Computed values

hexagonal zirconium diselenide (ZrSe2) (space group #186), nanosheet, 4 layers by r2SCAN+D3(BJ) -> reciprocal of the direction-averaged inverse hole effective mass 0.205 m_e